Simulation summary

Calculations on trigonal Zr$_{3}$Hf$_{2}$S$_{7}$Se$_{3}$ (P3m1, No. 156) (cell parameters taken from Zr$_{3}$Pt$_{2}$S$_{7}$Se$_{3}$) with HSE06+D3(BJ) yield a computed min. direct gap of 1.443 eV.
With r²SCAN, we obtain for tetragonal Ga$_{2}$SiSe (I$\bar{4}$2d, No. 122) (+3% shear, axes [100] and [001]) a 50th-percentile optical transition energy of 3.936 eV, a ΔE vs. the undeformed cell of 3.080 meV per atom and a shear stress σ$_{s}$ of 1.422 GPa.
With rev-vdW-DF2, we obtain for hexagonal RuI$_{3}$ (P6$_{3}$/mcm, No. 193) (+4.5% shear, axes [0001] and [1$\bar{1}$00]) a density of states within about 0.2 eV of the Fermi energy of 0.955 states/eV per atom, a ΔE vs. the undeformed cell of 1.142 meV per atom and a shear stress σ$_{s}$ of 0.275 GPa.
Calculations on hexagonal RbTiBr$_{3}$ (P6$_{3}$/mmc, No. 194) (-2.4% biaxial strain in (11$\bar{2}$0), no Poisson relaxation) with r²SCAN (remark: doubtful: the k-mesh, or the interpolation on it, may be too coarse) yield a net magnetic moment μ of 0.28 Bohr magnetons per atom.
Calculations on cubic HfIr (Pm$\bar{3}$m, No. 221) (cell parameters taken from TiIr) with r2SCAN+SOC yield a computed band gap E$_{g}$ of 0.00 eV.
Calculations on trigonal Hg$_{2}$Pb$_{4}$SeTe$_{5}$ (P3m1, No. 156) with GGA-PBEsol yield a volume of 40.1 Å³/atom.
Calculations on tetragonal ZrNbW$_{4}$Cr$_{2}$N$_{4}$ (I4mm, No. 107) ([001] axis strained uniaxially by -2.4%) with OFR2 yield a density of states within about 0.4 eV of the Fermi energy of 0.361 states/eV per atom.
Calculations on monoclinic PtTaF$_{6}$ (C2/m, No. 12) (under biaxial strain of -1.2% in the (100) plane) with r2SCAN+rVV10 yield a distance from Pt to its farthest first-shell neighbor of 2.164 Å.
Calculations on tetragonal Ag$_{5}$Zn$_{2}$ (I4/mmm, No. 139) with r²SCAN yield a density of states within about 0.2 eV of the Fermi energy of 0.253 states/eV per atom.
With HSEsol+SOC, we obtain for CoPtPd2Si5 (P3m1) (-3% uniaxial strain along [0001]) a computed band gap E$_{g}$ of 0.00 eV.
Calculations on triclinic C$_{2}$H$_{7}$N$_{3}$O$_{2}$ (P$\bar{1}$, No. 2) (external pressure of 2 GPa) with rVV10 (remark: doubtful) yield a harmonic average of the effective mass of holes over crystal directions of 3.043 mₑ.
Calculations on TiSn3SSe7 (P3m1) (+1.5% biaxial strain in the (0001) plane, other dimensions held) with r2SCAN+D3(BJ) yield a computed min. direct gap of 0.543 eV.
Calculations on orthorhombic SbAlBP$_{3}$ (Imm2, No. 44) with MACE-MPA-0 (machine-learned potential) (remark: doubtful: it relaxed to a cell whose proportions differ from the given one's by over 8%) yield a Voigt–Reuss–Hill shear modulus of 16.91 GPa, a VRH-averaged elastic modulus E of 45.34 GPa, a Hill-averaged Poisson ratio of 0.340, an aggregate compressional wave velocity V$_{P}$ of 4.509 km s⁻¹, a transverse elastic wave velocity in the polycrystal of 2.218 km s⁻¹ and a θ$_{D}$ from the mean sound velocity of 271.7 K.
With N12, we obtain for rhombohedral CuMoF$_{6}$ (R$\bar{3}$, No. 148) a computed band gap E$_{g}$ of 0.00 eV.
With optB88-vdW, we obtain for tetragonal CaCuFeGe$_{2}$ (I$\bar{4}$m2, No. 119) (under biaxial strain of -2.4% in the (001) plane) (remark: not the ground state) a density of states within about 0.2 eV of the Fermi energy of 0.739 states/eV per atom, a spin polarisation near the Fermi level of -24.61 % and a max. atomic spin moment m$_{s}$ of 1.743 Bohr magnetons.
With r²SCAN, we obtain for rhombohedral Ti$_{2}$Mo$_{5}$ (R$\bar{3}$m, No. 166) a density of states within about 0.2 eV of the Fermi energy of 0.746 states/eV per atom.